First-principles data

NiPtCoW [Pmmm], -0.8% biaxial strain in the (001) plane; DFT-PBEsol; a-axis lattice constant 3.497 Å; lattice parameter b 3.688 Å; c lattice constant 3.894 Å; crystal density 16.42 g/cm^3; average nearest-neighbor distance 2.541 Å; shortest bond length from W to its first coordination sphere 2.541 Å